DFT results

TiZr2HfSi4 in Pm, neutral vacancy on the titanium sublattice, periodic cell with 32 atoms by r²SCAN => mean outward displacement of first-shell atoms from the defect site -0.025 Å, maximum host-atom displacement Δr_max 0.063 Å
Ga2AlAs3 in I-4m2, (100) surface, 6.1 Å film by HSEsol => ionization potential 5.62 eV